DFT results

1. Ni4 U1 Zn1 in F-43m, no. 216, neutral antisite U on the Zn sublattice, supercell size: 24 atoms: GGA-PBEsol electronic DOS in a window of about ±0.4 eV centered on the Fermi energy 1.416 states/eV per atom, spin polarisation in the vicinity of the Fermi level 22.15 %, M_tot per cell 5.04 μB, highest spin moment of any atom 1.469 μB
2. Au1 In1 Sc1 in P-62m, no. 189, neutral Au vacancy (next to 3 In and 6 Sc), supercell size: 27 atoms: GGA-PBEsol electronic DOS in a window of about ±0.4 eV centered on the Fermi energy 0.471 states/eV per atom
3. Au2 Ba1 Ga2 in I4/mmm, no. 139: HSE12s electronic DOS in a window of about ±0.4 eV centered on the Fermi energy 0.460 states/eV per atom
4. Ag1 Al3 Ge2 Sc3 in P31m, no. 157: SOGGA electronic DOS in a window of about ±0.4 eV centered on the Fermi energy 0.491 states/eV per atom
5. Ga1 Ge1 Mn1 in P4/nmm, no. 129, Ge-site Nb, 1-in-8 replacement: r²SCAN electronic DOS in a window of about ±0.4 eV centered on the Fermi energy 0.470 states/eV per atom, spin polarisation in the vicinity of the Fermi level -23.48 %, M_tot per cell 24.3 μB, highest spin moment of any atom 3.510 μB
6. Ba1 Ge1 Pt4 Sb3 Sr1 in I2_12_12_1, no. 24: OFR2 electronic DOS in a window of about ±0.4 eV centered on the Fermi energy 0.482 states/eV per atom
7. Al3 Fe1 Si2 in Pbcn, no. 60, Si-site Ge, 1-in-8 replacement: TASK electronic DOS in a window of about ±0.4 eV centered on the Fermi energy 0.233 states/eV per atom
8. Ge3 Ti5 in P6_3/mcm, no. 193, Ge-site Pb, 1-in-12 replacement: HSE electronic DOS in a window of about ±0.4 eV centered on the Fermi energy 0.445 states/eV per atom
9. Ga1 Mn8 Zr3 in P3m1, no. 156, neutral Mn vacancy (next to 6 Mn), supercell size: 36 atoms: r²SCAN electronic DOS in a window of about ±0.4 eV centered on the Fermi energy 0.986 states/eV per atom, spin polarisation in the vicinity of the Fermi level 8.70 %
10. Ni1 Pd2 Zn1 in P4/mmm, no. 123, Zn-site Cd, 1-in-8 replacement: r²SCAN (remark: doubtful: the cells may be in different spin or electronic states, so their differences needn't come from the stated change) electronic DOS in a window of about ±0.4 eV centered on the Fermi energy 0.702 states/eV per atom
11. Sc2Ge in P4/nmm, Sn substituting for Ge, 1 in 8: GGA-PBEsol electronic DOS in a window of about ±0.4 eV centered on the Fermi energy 0.928 states/eV per atom
12. Al4 Ni1 Pt1 Ru2 in P4/mmm, no. 123: HSE electronic DOS in a window of about ±0.4 eV centered on the Fermi energy 0.186 states/eV per atom